Zr₃AlN (space group Pm3̄m) was studied in PBEsol, where its formation energy equals -0.99 eV/atom. Within MACE-MPA-0 (machine-learned potential), InB3P4 (space group Amm2) (remark: doubtful: it includes the strain energy of another functional's geometry) is found to have a formation energy of 0.46 eV/atom. RhCo (space group R-3m) was studied in r2SCAN (remark: doubtful: it includes the strain energy of another functional's geometry), where its formation energy equals 0.04 eV/atom. Within r2SCAN, layered perovskite Li₂SrTa₂O₇ (space group I4/mmm) is found to have a formation energy of -3.08 eV/atom. HfGeO₄ (space group P4̄m2) was studied in SevenNet-0 (machine-learned potential), where its formation energy equals -2.38 eV/atom. Within PBE+D3(BJ), CdHgSSe (space group P3m1) (remark: doubtful: it includes the strain energy of another functional's geometry) is found to have a formation energy of -0.36 eV/atom. Within PET-MAD-S 1.6 (machine-learned potential), LiAlTaP₃ (space group Ama2) is found to have a formation energy of -0.44 eV/atom. In experiments on KC8 (Fddd), the formation enthalpy is -7.8 kcal/mol (298 K). potassium-intercalated graphite (KC₈) was studied in PET-OMAD-S (machine-learned potential), where its formation energy equals -0.07 eV/atom. Ag₅PS₄I₂ (space group Amm2) was studied in PBEsol, where its formation energy equals -0.22 eV/atom. Within PBEsol, In₂GaN₂Sb (space group Imm2) is found to have a formation energy of 0.04 eV/atom. Within PET-MAD-S 1.6+D3(BJ) (machine-learned potential), YSc₂AlN₄ (space group R3m) is found to have a formation energy of -1.94 eV/atom. Within LDA, ScInO₃ (space group R32) (remark: doubtful: it includes the strain energy of another functional's geometry) is found to have a formation energy of -2.95 eV/atom.